{"compound": "LaSn6V6", "space_group": "P6/mmm, #191", "method": "HSEsol", "density of states within about 0.4 eV of the Fermi level [states/eV per atom]": 0.371}
{"compound": "ZrNiBi", "space_group": "Cmcm", "system": "sheet, 1 layer", "method": "r2SCAN+D3(BJ)", "density of states within about 0.2 eV of the Fermi level [states/eV per atom]": 0.531}
{"compound": "AgLa2Si3", "space_group": "P-6m2, #187", "method": "r2SCAN+SOC", "density of states within about 0.2 eV of the Fermi level [states/eV per atom]": 0.521}
{"compound": "RhPd5", "space_group": "P4/mmm", "system": "(110) surface, 7.7 Å film", "method": "vdW-DF-cx", "remark": "doubtful: it includes the strain energy of another functional's geometry", "surface energy [J/m2]": 2.21}
{"compound": "BeCu2I4", "space_group": "I-42m", "method": "r2SCAN+D4", "theoretical band gap [eV]": 2.81}
{"compound": "CoHfP", "space_group": "Pnma, #62", "system": "neutral Hf on the Co site, 24-atom cell", "method": "GGA-PBEsol", "remark": "doubtful", "net spin moment of the cell [μB]": 0.483, "largest spin moment on one atom [μB]": 0.106}
{"compound": "ordered MoSe0.25Te1.75", "space_group": "Cm, #8", "system": "neutral vacant Mo site (site 4 of 4), 24-atom cell", "method": "r2SCAN+rVV10", "theoretical gap between filled and empty levels [eV]": 0.000}
{"compound": "O11Zr6", "space_group": "Pmm2, #25", "system": "Nb-for-Zr substitution (site 3 of 6), 8.33% Nb", "method": "r2SCAN+rVV10", "net spin moment of the cell [μB]": 1, "largest spin moment on one atom [μB]": 0.539}